Calculated properties

* YMnGeO5 [C2/c]: HSE06 average altermagnetic spin splitting (HSE06) 0.077 eV
* CsVS2 [I4122, No. 98]: a test of r²SCAN+rVV10's magnetic order (no splitting calculated) (remark: not an altermagnet, but too close in energy to one to be ranked) average altermagnetic spin splitting (HSE06) 0.000 eV